Q: What does DFT (PBE) give for the (10-11) surface of rhombohedral Ag (elemental silver) (No. 166) (film 12.3 angstroms in thickness)?
A: The density of states within about 0.2 eV of the Fermi level is 0.267 states/eV per atom.

Q: What does DFT (PBEsol) give for a (10-10)-oriented film of Zr (zirconium) (~11 Å thick, outermost Zr replaced by Nb)?
A: The density of states within about 0.2 eV of the Fermi level is 1.619 states/eV per atom.

Q: What does DFT (PBE) give for the (001) surface of cubic PtBaSi (No. 198) (film 9.9 angstroms in thickness)?
A: The density of states within about 0.2 eV of the Fermi level is 0.505 states/eV per atom.

Q: What does DFT (PBE) give for the (11-20) surface of rhombohedral RhRu (No. 166) (film 4.0 angstroms in thickness)?
A: The density of states within about 0.2 eV of the Fermi level is 1.607 states/eV per atom.

Q: What does DFT (PBE) give for the (110) surface of cubic Ta (tantalum metal) (No. 229) (film 16.3 angstroms in thickness)?
A: The density of states within about 0.2 eV of the Fermi level is 1.318 states/eV per atom.

Q: What does DFT (PBE) give for a (111)-oriented film of Fe (elemental iron) (~8 Å thick, outermost Fe replaced by Ru)?
A: The density of states within about 0.2 eV of the Fermi level is 1.151 states/eV per atom, the spin polarisation near the Fermi level is 10.15 % and the largest spin moment on one atom is 1.291 μB.

Q: What does DFT (PBE) give for rocksalt hafnium mononitride?
A: The density of states within about 0.2 eV of the Fermi level is 0.300 states/eV per atom and the mean Fermi velocity is 10.89 10⁵ m/s.

Task: estimate the DFT (PBEsol) result for α-diplatinum silicide.
Answer: density of states within about 0.2 eV of the Fermi level 0.255 states/eV per atom and mean Fermi velocity 10.44 10⁵ m/s

Q: What does DFT (PBEsol) give for the (11-20) surface of TaSiC2 (P3m1) (8.0 Å film)?
A: The density of states within about 0.2 eV of the Fermi level is 0.250 states/eV per atom.

Task: estimate the DFT (PBE) result for the (0001) surface of Pt2Ga3 (P-3m1) (20.9 Å film).
Answer: density of states within about 0.2 eV of the Fermi level 0.224 states/eV per atom

Q: What does DFT (r2SCAN) give for the (11-20) surface of trigonal NbZrHfN3 (No. 156) (film 9.6 angstroms in thickness)?
A: The density of states within about 0.2 eV of the Fermi level is 0.392 states/eV per atom.

Q: What does r²SCAN+SOC give for the (11-20) surface of rhombohedral HfTiCN (No. 160) (film 9.5 angstroms in thickness)?
A: The density of states within about 0.2 eV of the Fermi level is 0.381 states/eV per atom.

Q: What does DFT (PBEsol) give for the (0001) surface of hexagonal Ag3Zn (No. 194) (film 4.6 angstroms in thickness) (remark: doubtful)?
A: The density of states within about 0.2 eV of the Fermi level is 0.410 states/eV per atom.

Task: estimate the DFT (r2SCAN) result for the (110) surface of CsCl-type CdGd (film 5.3 angstroms in thickness) (remark: doubtful).
Answer: density of states within about 0.2 eV of the Fermi level 0.755 states/eV per atom and spin polarisation near the Fermi level 6.28 %

Q: What does DFT-LDA give for the (010) surface of orthorhombic RuLi2Sb2 (No. 63) (film 14.0 angstroms in thickness)?
A: The density of states within about 0.2 eV of the Fermi level is 0.411 states/eV per atom.

Task: estimate the DFT (PBEsol) result for the (001) surface of cubic In (indium metal) (No. 229) (film 7.4 angstroms in thickness) (remark: doubtful).
Answer: density of states within about 0.2 eV of the Fermi level 0.344 states/eV per atom